First-principles data

- ordered CdPbS1.5Se0.5 (P3m1): DFT-PBEsol V/N 29.6 A^3/atom
- Ti2VCN2 (Imm2): DFT-PBEsol V/N 9.2 A^3/atom
- PbSn4Se5 (I4/mmm): PET-MAD-S 1.6 (machine-learned potential) V/N 27.9 A^3/atom
- ordered Ge0.2Si0.8C (I-4m2): DFT-PBE V/N 10.8 A^3/atom
- Sr2HfRuO6 (I4/m): DFT-PBE V/N 13.2 A^3/atom
- Fe2PtNi2 (Cm), -1.5% biaxial strain in the (001) plane: MACE-MPA-0 (machine-learned potential) V/N 12.4 A^3/atom
- TlCu7O4 (C2/m): DFT-r2SCAN V/N 14.4 A^3/atom
- RbVO2F2 (Pnma): PBE+U V/N 19.9 A^3/atom
- ordered Mo0.5W0.5Sb (P-3m1): PET-OMat-S (machine-learned potential) V/N 21.7 A^3/atom
- NbWS3Se (P3m1), ε_biax = +1% in the (0001) plane: GFN1-xTB (tight binding) V/N 17.4 A^3/atom
- CrGeTe2 (Pnnm): DFT-PBE V/N 25.5 A^3/atom
- ordered Na3.5Li0.5B2O5 (P1), ε_biax = -2% in the (001) plane: DFT-PBE V/N 11.3 A^3/atom
- ordered Ge0.1Si0.9 (I-4): DFT-PBE V/N 20.7 A^3/atom
- InCuO (C2/m): DFT-PBE V/N 17.6 A^3/atom
- CoCu2Al (R3m): EAM (force field) V/N 12.8 A^3/atom
- ordered PbS0.5Se0.5 (R-3m), ε_[1-100] = -0.5%, uniaxial: PET-MAD-S 1.6 (machine-learned potential) V/N 28.1 A^3/atom